With r2SCAN+rVV10, we obtain for Bi4 Ge1 In4 in I4/m, tetragonal a crystallographic density Dx of 9.07 g cm⁻³, a decomposition energy (negative if stable) of 180 meV per atom, a cohesive energy per atom of 2.61 eV/atom and a DOS at the Fermi level of 0.53 per eV per atom.
Calculations on the (110) face of L21 Co₂ZnGe with r²SCAN yield a surface energy σ of 1.49 J m-2.
With r²SCAN, we obtain for L12 Ni3Ge in Pm-3m a surface energy γ of the lowest-energy face in its most stable termination of 1.81 J m-2 and a Φ (lowest-energy face, lowest-energy termination) of 4.90 eV.
With r2SCAN+rVV10, we obtain for Ba1 O6 Te1 Zr1 in P312, trigonal a K0 of 92 GPa.
Calculations on the (001) face of La10 Te19 in P4₂/n, tetragonal with the study of adsorption in HSE06 (starting from r2SCAN+rVV10's structures) yield an adsorption energy E_ads of O at the HSE06 level of 0.74 eV, an adsorption energy E_ads of S at the HSE06 level of -0.04 eV and a difference in adsorption energies (O minus S) at the HSE06 level of 0.78 eV.
With r²SCAN, we obtain for Cu4 Dy1 Hg1 in F4̄3m, cubic a cell volume per atom of 15.1 Å³ per atom.
Calculations on C15 CaPt2 in Fd-3m with r²SCAN yield a ΔE for the lowest-energy site swap of two unlike atoms of 3.59 eV.
With r²SCAN, we obtain for the (411) face of Ga3 Zr5 in I4/mcm, tetragonal a surface energy σ of 1.81 J m-2.